We ran r²SCAN on Ta2WCN2 in Cm and found that its density is 15.16 g/cm³, its mean nearest-neighbour distance is 2.197 Å, its cell parameter a is 7.672 Å, its length of lattice vector b is 2.931 Å, its unit cell dimension c is 5.839 Å and its β angle of the conventional unit cell is 102.2 °.